DFT results

DFT (PBEsol) gives grain-boundary diffusion of S along the Σ11 (332)[1-10] symmetric tilt boundary of fcc Cu (remark: the same calculation in r2SCAN missed its lab check) an energy of the segregated solute minus that at its most stable site in bulk Cu of -0.63 eV.